Computed values

| Formula | Space group | Method | Result |
|---|---|---|---|
| C<sub>13</sub>H<sub>20</sub>O<sub>4</sub> | C2 | r2SCAN+rVV10 | electrons per atom (filled shells, C 2p) 2.8; band centre from the valence band top (filled shells, C 2p) -4.02 eV; electrons per atom (filled shells, H 1s) 0.7; band centre from the valence band top (filled shells, H 1s) -4.09 eV; electrons per atom (filled shells, O 2p) 4.5; band centre from the valence band top (filled shells, O 2p) -3.30 eV |
| TaMnCo | Imma | r²SCAN | electrons per atom (filled shells, Ta 5d) 4.1; band centre from the Fermi level (filled shells, Ta 5d) -2.70 eV; electrons per atom (filled shells, Mn 3d) 5.8; band centre from the Fermi level (filled shells, Mn 3d) -2.59 eV; electrons per atom (filled shells, Co 3d) 7.8; band centre from the Fermi level (filled shells, Co 3d) -2.69 eV |
| ZrNbAs | Pmmn | r²SCAN | electrons per atom (filled shells, Zr 4d) 3.2; band centre from the Fermi level (filled shells, Zr 4d) -2.46 eV; electrons per atom (filled shells, Nb 4d) 4.3; band centre from the Fermi level (filled shells, Nb 4d) -2.58 eV; electrons per atom (filled shells, As 4s) 1.4; band centre from the Fermi level (filled shells, As 4s) -12.32 eV |
| RhSnAs | P21/c | r²SCAN | electrons per atom (filled shells, Rh 4d) 8.4; band centre from the Fermi level (filled shells, Rh 4d) -2.75 eV; electrons per atom (filled shells, Sn 5s) 1.5; band centre from the Fermi level (filled shells, Sn 5s) -6.81 eV; electrons per atom (filled shells, Sn 5p) 2.3; band centre from the Fermi level (filled shells, Sn 5p) -2.88 eV |
| Sc₂Co₅CuB₂ (scandium cobalt copper boride) | P4/mbm | r²SCAN | electrons per atom (filled shells, Sc 3d) 2.0; band centre from the Fermi level (filled shells, Sc 3d) -2.40 eV; electrons per atom (filled shells, Co 3d) 7.9; band centre from the Fermi level (filled shells, Co 3d) -1.88 eV; electrons per atom (filled shells, Cu 3d) 9.7; band centre from the Fermi level (filled shells, Cu 3d) -2.92 eV |
| Ba<sub>3</sub>Au<sub>3</sub>Sn | C2/m | r²SCAN | electrons per atom (filled shells, Ba 5p) 6.0; band centre from the Fermi level (filled shells, Ba 5p) -14.22 eV; electrons per atom (filled shells, Au 5d) 9.8; band centre from the Fermi level (filled shells, Au 5d) -4.55 eV; electrons per atom (filled shells, Sn 5s) 1.7; band centre from the Fermi level (filled shells, Sn 5s) -7.06 eV |
| Ba<sub>7</sub>B<sub>4</sub>Se<sub>13</sub> | C2/c | r2SCAN+rVV10 | electrons per atom (filled shells, Ba 5p) 6.0; band centre from the valence band top (filled shells, Ba 5p) -12.19 eV; electrons per atom (filled shells, B 2p) 2.3; electrons per atom (filled shells, Se 4p) 4.9; band centre from the valence band top (filled shells, Se 4p) -1.68 eV |
| C<sub>23</sub>H<sub>32</sub>O<sub>6</sub> | P1 | r2SCAN+rVV10 | electrons per atom (filled shells, C 2p) 2.8; band centre from the valence band top (filled shells, C 2p) -4.33 eV; electrons per atom (filled shells, H 1s) 0.7; band centre from the valence band top (filled shells, H 1s) -4.81 eV; electrons per atom (filled shells, O 2p) 4.7; band centre from the valence band top (filled shells, O 2p) -3.43 eV |
| Ba<sub>5</sub>Zn<sub>5</sub>Ga<sub>2</sub> | C2/m | r²SCAN | electrons per atom (filled shells, Ga 4p) 3.6; band centre from the Fermi level (filled shells, Ga 4p) -1.56 eV |
| LaFe<sub>2</sub>Co<sub>2</sub>B | Cmm2 | r²SCAN | electrons per atom (filled shells, Co 3d) 7.8; band centre from the Fermi level (filled shells, Co 3d) -2.22 eV; electrons per atom (filled shells, B 2p) 2.8; band centre from the Fermi level (filled shells, B 2p) -3.59 eV |
| NaTl3Ga2I6 | C2/m | r2SCAN+rVV10 | electrons per atom (filled shells, Tl 6s) 2.0; band centre from the valence band top (filled shells, Tl 6s) -4.52 eV; electrons per atom (filled shells, Tl 6p) 1.0; electrons per atom (filled shells, Ga 4s) 2.0; band centre from the valence band top (filled shells, Ga 4s) -3.52 eV; electrons per atom (filled shells, Ga 4p) 1.1 |
| Mn2AuC | R-3m | r²SCAN | electrons per atom (filled shells, Mn 3d) 5.5; band centre from the Fermi level (filled shells, Mn 3d) -3.07 eV; electrons per atom (filled shells, Au 5d) 9.7; band centre from the Fermi level (filled shells, Au 5d) -4.70 eV; electrons per atom (filled shells, C 2p) 3.5; band centre from the Fermi level (filled shells, C 2p) -5.19 eV |
| CuPtGaO<sub>4</sub> | Imma | r2SCAN+U | electrons per atom (filled shells, Ga 4p) 0.7; band centre from the valence band top (filled shells, Ga 4p) -5.71 eV; electrons per atom (filled shells, O 2p) 4.9; band centre from the valence band top (filled shells, O 2p) -4.89 eV |
| TiNbCu<sub>2</sub>Sn<sub>4</sub> | P4mm | r²SCAN | electrons per atom (filled shells, Ti 3d) 3.1; band centre from the Fermi level (filled shells, Ti 3d) -1.48 eV; electrons per atom (filled shells, Nb 4d) 4.6; band centre from the Fermi level (filled shells, Nb 4d) -2.15 eV; electrons per atom (filled shells, Cu 3d) 9.7; band centre from the Fermi level (filled shells, Cu 3d) -3.33 eV |
| Rh2Pd | P-3m1 | r²SCAN | electrons per atom (filled shells, Rh 4d) 8.1; band centre from the Fermi level (filled shells, Rh 4d) -2.98 eV; electrons per atom (filled shells, Pd 4d) 9.2; band centre from the Fermi level (filled shells, Pd 4d) -3.10 eV |
| Sr<sub>4</sub>BiNTe | I4mm | r2SCAN+rVV10 | electrons per atom (filled shells, Te 5s) 1.8; band centre from the valence band top (filled shells, Te 5s) -11.21 eV; electrons per atom (filled shells, Te 5p) 5.3; band centre from the valence band top (filled shells, Te 5p) -2.90 eV |